DFT results

[GGA-PBE] NbTiHf2O8 (space group I-4m2): magnetic moment = 0.08 μ_B/atom
[GGA-PBEsol] ordered AlSe0.5S0.5, V_Al (q = 0) defect (next to 1 Al and 3 S) in a sheet, calculated in a cell of 36 atoms: thickness d from the bottommost to the topmost atom = 5.028 angstrom, mean outward displacement of first-shell atoms from the defect site = -0.649 angstrom, largest host-atom relaxation distance = 1.432 angstrom
[GGA-PBEsol] ordered Al0.75In0.25Se (space group P1) (remark: doubtful: it includes the strain energy of another functional's geometry): alloy formation enthalpy from the C2/m parent compounds InSe and AlSe = 1.186 meV/atom
[r²SCAN] rutile tin(IV) oxide(100) surface (space group P42/mnm), 7.1-Å-thick slab: valence band maximum below the vacuum level = 8.33 eV [expt.: SnO2 (P42/mnm): ionisation energy = 7.9 eV (valence band maximum relative to vacuum)]
[PBE+D3] Ga2PN (space group P-4m2): alloy formation enthalpy from the F-43m parent compounds GaP and GaN = 216.9 meV/atom
[WC] Bi4PO4Cl (space group C2/m): electron effective mass = 0.18 m_e
[SevenNet-l3i5 (machine-learned potential)] Ni2BaAs2(001) surface (space group C2/m), 3.9-Å-thick slab: specific surface energy = 0.68 J/m2
[DFT-LDA] α-quartz silicon(IV) oxide(0001) surface (space group P3221), 5.5-Å-thick slab (remark: doubtful: it includes the strain energy of another functional's geometry): specific surface energy = 2.45 J/m2 [expt.: SiO2 (quartz, P3121): mean surface energy = 0.78 J/m² (powder)]